r²SCAN run on tetragonal Ac3Ba2AsS4 in I4/mmm finished: γ (most stable face and termination) = 0.36 J m-2, work function ϕ of the energetically favoured termination of the easiest-to-form crystal face = 1.22 eV
r²SCAN run on monoclinic IrY2Ge in P21/m finished: γ (most stable face and termination) = 0.95 J m-2, work function ϕ of the energetically favoured termination of the easiest-to-form crystal face = 3.09 eV, Ir fraction of the lowest-energy surface in top view = 13 %
r²SCAN run on trigonal Be31La2Si2 in P-3, element: Si finished: γ (most stable face and termination) = 1.83 J m-2, work function ϕ of the energetically favoured termination of the easiest-to-form crystal face = 5.39 eV, Si fraction of the lowest-energy surface in top view = 0.00 %
r²SCAN run on monoclinic Sc5C2O3 in C2/m finished: γ (most stable face and termination) = 1.30 J m-2, work function ϕ of the energetically favoured termination of the easiest-to-form crystal face = 2.19 eV
r²SCAN+rVV10 run on triclinic Ta4CsTe6 in P-1 finished: γ (most stable face and termination) = 0.17 J m-2
r²SCAN+rVV10 run on tetragonal TaHf4Ba5N10 in P4/n finished: γ (most stable face and termination) = 0.59 J m-2
r²SCAN run on orthorhombic LaBa2O3 in Immm finished: γ (most stable face and termination) = 0.47 J m-2, work function ϕ of the energetically favoured termination of the easiest-to-form crystal face = 2.68 eV
r²SCAN run on BaZr12C9O6 in C2/m finished: γ (most stable face and termination) = 0.61 J m-2, work function ϕ of the energetically favoured termination of the easiest-to-form crystal face = 1.39 eV